First-principles data

ordered GeTe0.25Se0.75 (R3m) by PET-OMAD-S (machine-learned potential) => isotropic shear modulus μ (Hill approximation) 23.29 GPa, aggregate Young's modulus Y (VRH) 57.98 GPa, c11 84.80 GPa, c12 24.65 GPa, c13 27.81 GPa, c33 37.34 GPa
Cs2Mg3N2Se (P6/mmm) by DFT-PBE => mass per unit volume 2.768 g/cm^3, nearest-neighbor distance averaged over all atoms 2.553 Å, lattice parameter a 6.630 Å, avg. NN distance at the Mg site (2 neighbors) 1.914 Å
Ho2CrNi2Si5 (Ibam) by DFT-PBE (remark: 4f levels left out) => calculated gap between occupied and unoccupied bands at the sampled k-points (may overestimate the band gap, reported as 0 below 0.1 eV) 0.00 eV
Hf2ZrO6 (I4/mmm), at 12 GPa by DFT-r2SCAN => lattice parameter a 3.525 Å, lattice parameter c 14.96 Å, mass per unit volume 9.726 g/cm^3, nearest-neighbor distance averaged over all atoms 2.155 Å, shortest O–neighbor distance in the first coordination shell 2.153 Å, distance from oxygen to the furthest atom in its first coordination sphere 2.168 Å